Simulation summary

| formula | system | functional | remark | result |
|---|---|---|---|---|
| amorphous Ga-Zn-O with Ga:Zn = 1:1 | O atom (bonded to 1 Ga and 2 Zn at 1.82 to 1.96 Å), pristine, quenched model 4 | r²SCAN | such values missed their lab check; a learned potential made the glass | NQCC C_Q for ¹⁷O 5.11 MHz; η (EFG) 0.48 |
| amorphous Ga-Zn-O with Ga:Zn = 5:1 | O atom (bonded to 2 Ga and 1 Zn; 3.43 Å from the defect) at interstitial H (charge -1; as a hydroxyl; nearest metals Ga at 2.2 Å, Zn at 2.5 Å, Ga at 2.5 Å, Ga at 2.7 Å and Ga at 3.1 Å) | HSE06 on r²SCAN geometries | such values missed their lab check; a learned potential made the glass; metals trap two of the electrons; includes a lasting rearrangement of the glass | NQCC C_Q for ¹⁷O 5.60 MHz |
| a-InGaZnO (In:Ga:Zn = 1:4:1) | O atom (bonded to 1 In and 2 Ga; 3.51 Å from the defect) at interstitial H (charge +1; as a hydroxyl; nearest metals Zn at 2.4 Å, In at 2.7 Å, In at 2.8 Å, Zn at 2.9 Å and Ga at 3.2 Å) | r²SCAN | such values missed their lab check; a learned potential made the glass | NQCC C_Q for ¹⁷O 5.19 MHz; η (EFG) 0.18 |
| amorphous Ga2O3 | O atom (bonded to 3 Ga; 3.69 Å from the defect) at an O vacancy holding one H (charge +1; as H on metal; the missing O was bonded to 3 Ga; nearest metals Ga at 1.9 Å, Ga at 2.2 Å, Ga at 2.2 Å, Ga at 3.2 Å and Ga at 3.4 Å) | HSE06 on r²SCAN geometries | such values missed their lab check; a learned potential made the glass | NQCC C_Q for ¹⁷O 5.80 MHz |
| a-InGaZnO (In:Ga:Zn = 2:3:1) | O atom (bonded to 1 In, 2 Ga and 1 Zn at 1.87 to 2.20 Å), pristine, quenched model 8 | HSE06 on r²SCAN geometries | such values missed their lab check; a learned potential made the glass | NQCC C_Q for ¹⁷O 3.23 MHz |
| amorphous In-Ga-O with In:Ga = 1:5 | O atom (bonded to 1 In and 2 Ga at 1.84 to 2.04 Å), pristine, quenched model 3 | HSE06 on r²SCAN geometries | such values missed their lab check; a learned potential made the glass | NQCC C_Q for ¹⁷O 5.43 MHz |
| amorphous In-Zn-O with In:Zn = 2:1 | O atom (of a hydroxyl; neighbours Zn at 1.98 Å (which has 4 O), In at 2.23 Å (6 O), In at 2.27 Å (6 O); H at 0.969 Å; 0.97 Å from the defect) at an O vacancy holding two H (charge +2; as one H on metal and a hydroxyl; the missing O was bonded to 3 In and 1 Zn; nearest metals In at 2.1 Å, In at 2.1 Å, In at 2.6 Å, Zn at 2.9 Å and In at 3.2 Å) | HSE06 on r²SCAN geometries | such values missed their lab check; a learned potential made the glass | NQCC C_Q for ¹⁷O -5.86 MHz; η (EFG) 0.24 |